DFT results

Task: estimate the DFT (r2SCAN) result for NaLiTa2O6 (R3) (-4.5% uniaxial strain along [11-20]).
Answer: computed direct band gap 3.793 eV

Task: estimate the DFT-PBEsol result for Cs<sub>2</sub>TlBiBr<sub>6</sub> (Fm-3m) (-2.25% biaxial strain parallel to (001), zero out-of-plane strain).
Answer: computed direct band gap 1.372 eV

Q: What does DFT (r2SCAN) give for SrH<sub>2</sub> (Pnma) (in the BaH<sub>2</sub> lattice)?
A: The computed direct band gap is 4.163 eV.

Task: estimate the DFT (r2SCAN) result for a two-dimensional crystal of As<sub>2</sub>Se<sub>3</sub> (+1.6% in-plane biaxial strain) (remark: doubtful: it relaxed to a cell whose proportions differ from the given one's by over 8%).
Answer: computed direct band gap 2.337 eV

Task: estimate the HSE06@PBE result for a two-dimensional crystal of ordered Hg<sub>0.5</sub>Zn<sub>0.5</sub>I<sub>2</sub>.
Answer: computed direct band gap 2.103 eV

Task: estimate the HSE03 result for ordered Sn<sub>0.5</sub>Si<sub>0.5</sub>O<sub>2</sub> (P2) (under biaxial strain of +1% in the (001) plane).
Answer: computed direct band gap 4.285 eV

Task: estimate the HSE06@PBE result for Zn<sub>2</sub>HfGeO<sub>6</sub> (R3) (under 4 GPa).
Answer: computed direct band gap 5.124 eV

Q: What does DFT-PBE give for C<sub>2</sub>Si (P3m1) (-3.6% biaxial strain parallel to (0001), zero out-of-plane strain)?
A: The computed direct band gap is 2.802 eV.

Q: What does DFT-PBEsol give for ScLuO<sub>3</sub> (P3m1) (under biaxial strain of +0.8% in the (0001) plane)?
A: The computed direct band gap is 4.138 eV.

Task: estimate the DFT-PBE result for BaSrZr2O6 (Imm2) (+2.4% uniaxial strain along [001]).
Answer: computed direct band gap 3.451 eV

Q: What does HSE03 give for KBiSn<sub>2</sub>O<sub>6</sub> (P4/mmm)?
A: The computed direct band gap is 4.152 eV.

Task: estimate the HSE06@PBE result for ordered Sn<sub>0.5</sub>Ge<sub>0.5</sub>Se (Pmc2<sub>1</sub>).
Answer: computed direct band gap 1.199 eV